DFT results

amorphous indium gallium zinc oxide with an atomic ratio of In:Ga:Zn = 2:1:3, O atom (of a hydroxyl; neighbours Zn at 1.98 Å (which has 4 O), In at 2.17 Å (6 O), Zn at 2.19 Å (5 O); H at 1.013 Å; 1.01 Å from the defect) at interstitial H (charge +1; as a hydroxyl; nearest metals Zn at 2.4 Å, Zn at 2.5 Å, In at 2.5 Å, Ga at 2.7 Å and In at 2.7 Å), 1 eV line broadening, absolute energy scale set by the measured peak of ZnO by LAK with a full core hole on r²SCAN geometries (remark: not checked against measurements; a learned potential made the glass; includes a lasting rearrangement of the glass) => X-ray absorption cross-section σ at O K-edge peak 1 of 3 0.78 Mb, O K-edge absorption cross section at the 2nd of 3 peaks 0.93 Mb, O K-edge XAS peak height (absolute cross section, 3rd of 3 peaks) 1.13 Mb
gas-phase protolysis Pt(MeCp)(CH3)(OH)2 + H2O → Pt(MeCp)(OH)3 + CH4 by ωB97X-D3(BJ) => first reactant's reacting Pt–C bond length 2.04 Å, MBO of the reacting Pt–C bond in reactant 1 0.94, Hirshfeld atomic charge on platinum in reactant 1 0.59 e, d(H–O) of the reacting bond in the second reactant 0.96 Å, H–O Mayer bond order in the second reactant (reacting bond) 1.00
hexagonal GaN, strontium replacing gallium (SrGa), charge +1, spin 1, about Cs symmetry, nucleus: Sr with 5 N at 2.30 to 3.00 Å, part of the defect, 2.34 Å from the atom with the most spin by DD-PBE0 on HSE06 geometries => local spin population from Voronoi analysis 0.092 electrons
the reaction HCOOH* → HCOO* + H* on Ru(0001) precovered with 4.9 C2H5 per nm², 1.02 nm² cell by rev-vdW-DF2 (remark: this method missed its lab check on clean surfaces' barriers; the layer has a lower arrangement that the search missed; the search may have missed a lower arrangement of the layer; any barrier to entering the layer is left out) => E_a,app (from the gas-phase reactant) -0.40 eV
amorphous In-Ga-Zn oxide (In:Ga:Zn = 1:1:2), In atom (bonded to 5 O; 3.01 Å from the defect) at interstitial H (charge -1; as H on metal; nearest metals Zn at 1.7 Å, Zn at 1.8 Å, Zn at 2.8 Å, Zn at 3.0 Å and In at 3.0 Å) by r²SCAN (remark: not checked against measurements; a learned potential made the glass; usually not the lowest form at this charge; without the cell's charged background, about 0.2 eV higher per unit of positive charge; with the core hole its sign may differ) => initial-state ΔBE(In 1s) vs. the In mean in the defect-free film 0.12 eV, ΔE_B(In 1s, initial state) with respect to the same site in the defect-free cell 0.04 eV
Ga-Zn-O in the amorphous phase (Ga:Zn at. ratio 1:5), O atom (neighbours Ga at 1.78 Å (which has 4 O), Ga at 1.83 Å (4 O), Zn at 2.00 Å (4 O)), undefected host, quenched structure no. 1, broadening width 1 eV, energies corrected to reproduce the experimental peak in ZnO by LAK with a full core hole on r²SCAN geometries (remark: such values missed their lab check; a learned potential made the glass) => oxygen K-edge photoabsorption onset (defined by σ reaching 0.25 Mb) 532.35 eV, O K-edge XAS centroid (528–548 eV) 538.90 eV, position of the 1st of 4 absorption peaks at the O K edge 534.4 eV, O K-edge XAS peak position (peak 2 of 4) 536.7 eV, photon energy at the 3rd of 4 O K-edge absorption maxima 541.0 eV, photon energy of the 4th of 4 absorption maxima at the oxygen K edge 544.8 eV
monoclinic HfO2 (P21/c), W on Hf's site next to a vacancy of O, charge +1, spin 1/2, on the O site with 4 Hf at a mean 2.20 Å, about C1 symmetry, nucleus: Hf with 6 O at 2.03 to 2.25 Å, 3.38 Å from the atom with the most spin by r²SCAN on HSE06 geometries => local spin population from Voronoi analysis -0.011 electrons
reaction H2O* + O* → 2 OH* on Si-terminated HfSi(210) (axes b < c < a) by optB88-vdW//rev-vdW-DF2 (remark: the same calculation in rev-vdW-DF2 missed its lab check) => barrier height from the separately adsorbed reactants 0.47 eV
luzonite-type Ga0.75Al0.25As, beryllium replacing gallium (BeGa), alloy with ordered site occupancies by r²SCAN with HSE06 band edges (remark: this method missed its lab check) => maximum stable charge state 0.00 e, minimum stable charge state -1 e
4H-SiC, rhenium replacing silicon (ReSi), global-minimum configuration found for each charge state by r²SCAN (remark: not checked against measurements) => relaxation volume of the defect with charge -1, electron chemical potential at the VBM 7.3 Å^3, relaxation volume at charge -1, Fermi level at the bottom of the conduction band 7.0 Å^3, strain derivative of the defect formation energy, dE_f/dε, for biaxial tension in the (001) plane, q = -1, E_F at the VBM -168 meV/%, dE_f/dε (uniaxial stress ∥ [100], tensile ε > 0, q = -1, E_F = E_VBM) -67 meV/%
α-cristobalite SiO2(101) with 4.9 single silanols per nm², band of the Si-O stretch of OH bonded to Si (mixed with the motion of the slab's own bonds; bend of OH bonded to Hf and Si; 5 modes per cell) at the reacting site after the step O-H* + Hf(OMe)4 → O-Hf(OMe)3* + MeOH, 1.6 nm² cell by PBEsol (remark: the product may have lower forms) => average length of the bonds undergoing the stretching vibration 1.625 Å
gas-phase ligand exchange Ir(acac)(cod) + AlI3 → Ir(cod)I + Al(acac)I2, acac: acetylacetonate, cod: 1,5-cyclooctadiene by r²SCAN-D4//ωB97X-D3(BJ) (remark: not checked against measurements) => ΔH_TS (298 K, singlet, step 1 of 2, vs. separated reactants) -61.1 kJ mol⁻¹